Computed values

Ag2HgSiOTe3 in Cm, #8 was studied in HSEsol+SOC, where its lowest ω_opt(Γ) (< 0 if imaginary) equals 21.17 cm^-1.